[r2SCAN meta-GGA] InN (110) surface in F-43m, cubic, top layer InN, then InN: outward displacement of the outermost In atoms relative to the slab centre = -0.19 Å, outward displacement of the outermost N atoms relative to the slab centre = 0.03 Å
[r2SCAN+rVV10] Rb2AgAsS4 (001) surface in P-1, triclinic, top layer S, then Rb: outward displacement of the outermost S atoms relative to the slab centre = -0.02 Å